Cu substituting for Hf in free-standing monolayer 1T-HfS2
functional: HSE06
remark: such sites, shapes and spins missed their lab check
net spin moment (charge -2): 1 μB

e + SnCl(OH) → Cl + Sn(OH)+ + 2e (dissociative ionization, gas phase)
functional: PBE0-D3(BJ)//ωB97X-D3(BJ)
remark: not checked against measurements
thermochemical threshold energy at 0 K: 10.88 eV

2×1-reconstructed clean Ge(001) surface at −3.0% biaxial in-plane strain, reaction BH3(g) → BH2* + H* (dissociative adsorption) at the two atoms of one dimer (bare Ge and bare Ge), lateral cell area of 2.41 nm²
functional: transition-state theory on RPBE//r²SCAN+rVV10
remark: r2SCAN+rVV10 missed its lab check on barriers
log10 of the rate constant of crossing the barrier in s⁻¹ (from the adsorbed state, 300 °C): 11.5
log10 of the rate constant of crossing the barrier in s⁻¹ (from the adsorbed state, 400 °C): 11.7
log10 of the rate constant of crossing the barrier in s⁻¹ (from the adsorbed state, 500 °C): 11.9

ZrO2 in the tetragonal P42/nmc structure with Ca replacing 3.12% of the cations, charge-balanced by vacancies on 1.56% of the O sites, epitaxially strained to the (111) plane of the polar phase at +1% biaxial strain, in its own lowest-energy orientation, single Zr31CaO63 SQS
functional: LDA
remark: not checked against measurements
mean optical permittivity: 5.49

silicon, W interstitial, charge +1, spin 1/2, about C3v symmetry, nucleus: Si with 4 Si at 2.34 to 2.47 Å and 1 W at 2.44 Å, 2.44 Å from the atom with the most spin, mean of 3 alike
functional: DD-PBE0 on HSE06 geometries
remark: sensitive to the k-mesh
net spin on the atom (in its Voronoi cell): 0.026 electrons

indium gallium zinc oxide (R3m), Bi-on-In substitution
functional: G0W0@r²SCAN + r²SCAN relaxation energies
remark: spin-orbit coupling matters here, and is left out; a charge may not be stable; the host's gap may be too narrow; not converged with the cell's size; not checked against measurements
transition level above valence band (+2/+1): 1.74 eV
transition level above valence band (+1/0): 1.86 eV

silver (Fm-3m), pair of substitutional In and Zn atoms on the Ag sublattice, separated by 3.01 Å, their lattice sites by 2.90 Å, 4 host atoms adjacent to both, 108-site supercell
functional: PBEsol on rescaled r²SCAN geometries
remark: the same calculation in r2SCAN missed its lab check on indium's pairs in Cu and Ag
binding energy (positive if they attract): -0.060 eV

amorphous Al2O3 with 7.2 OH/nm², reaction O-H* + MoOCl4 → O-MoOCl3* + HCl at a full inhibitor layer of acetylacetone (enol) (bound by Hacac + OH* → C5H7O2* + H2O; 3.6 per nm²), less one molecule per cell,, slab cell with a surface area of 1.11 nm²
functional: rev-vdW-DF2//r²SCAN+rVV10
remark: not checked against measurements; one patch of a glass that a learned potential made; the slab has a lower form
reaction energy (from the separated reactants to the adsorbed products): -0.74 eV
reaction energy (from the separated reactants to the separated products): -0.47 eV

F_O in amorphous In-Ga-Zn-O (In:Ga:Zn = 2:1:1), Fermi level at the CB minimum, reservoirs ½F2 and ½O2
functional: DD-PBE0
remark: a learned potential made the glass; not checked against measurements; the sites that gave a value needn't be typical; some sites trap no further electrons; some of its traps are shallow in r2SCAN, and may ionise in a larger cell
standard deviation over sites of the formation energy (charge -1): 0.96 eV

the gas-phase dissociation IrMe(CO)4 → Ir(CO)4 + CH3
functional: PBE0-D3(BJ)//ωB97X-D3(BJ)
remark: not checked against measurements
bond dissociation energy at 0 K: 2.21 eV

copper dialuminide (I4/mcm), free-standing (100) slab, 1.7 nm thick,, 17-layer slab, Al-terminated on both sides, outermost Al–Al interlayer spacing 1.09 Å before relaxation, transport along [010] at 300 K
functional: PBEsol on rescaled r²SCAN geometries
remark: not checked against measurements
ballistic conductance per width: 18.1 G₀/nm
ballistic conductance per cross-sectional area: 0.822 ×10¹⁵ S/m²
ratio to the bulk's ballistic conductance per area: 0.861
ratio to the bulk's conductivity (at the same constant relaxation time): 0.759

wurtzite AlN with La on 16.7% of the cation sites, with the dopants confined to every second basal plane, stress-free, Al40La8N48 cell, uniform polarization reversal through the layered hexagonal structure
functional: PBEsol
remark: not checked against measurements
switching barrier: 267.6 meV per formula unit
energy of the reversed state relative to the start, with the dopants left in place: 0.0 meV per formula unit
spontaneous polarization (half the charge switched along c): 120.8 μC/cm²